{"compound": "hexagonal Mo1 P1(101̄0) slab", "space_group": "No. 194", "system": "5.5 Å thick film", "method": "PW91", "electronic DOS in a window of about ±0.2 eV centered on the Fermi energy [states/eV per atom]": 0.747}
{"compound": "trigonal Mg2 Pb1", "space_group": "No. 164", "system": "neutral native Mg interstitial, 27-atom supercell, Mg-rich conditions", "method": "r2SCAN", "remark": "doubtful", "formation energy E_f [eV]": 1.03}
{"compound": "Si4GeSn3", "space_group": "R3m", "method": "MACE-MPA-0 (machine-learned potential)", "elastic stiffness constant C44 [GPa]": 24.87, "Voigt-Reuss-Hill Poisson ratio ν_VRH": 0.326, "hardness (Vickers, empirical estimate) [GPa]": 4.106}
{"compound": "cubic Mg₂Ge", "system": "neutral Ge monovacancy, 24-atom supercell, Mg-rich conditions", "method": "vdW-DF-C09", "remark": "doubtful", "formation energy E_f [eV]": 1.61}
{"compound": "trigonal K2 P1 Pb2 Sb1", "space_group": "No. 156", "system": "Si replacing P, 1/4 substitution", "method": "PBEsol+D3(BJ)", "remark": "doubtful", "net spin magnetic moment per cell [μ_B]": 0.111, "largest single-site spin moment (m_max) [μ_B]": 0.071}
{"compound": "tetragonal Ag2 Al1 F5", "space_group": "No. 123", "method": "RPBE", "CBM effective mass [m0]": 0.54}
{"compound": "MoSTe", "space_group": "P-3m1", "system": "under -0.8% of biaxial strain in the (0001) plane (on the ordered crystal's own axes)", "method": "PBE+D3(BJ)", "unit-cell edge length a [angstrom]": 3.292, "lattice parameter c [angstrom]": 12.95}
{"compound": "Sc5InAlN7", "space_group": "Cm", "system": "neutral Sc vacancy (site 4 of 5), 28-atom cell", "method": "PBEsol", "average outward displacement of the defect's nearest neighbors [angstrom]": 0.126, "largest displacement of a host atom [angstrom]": 0.183}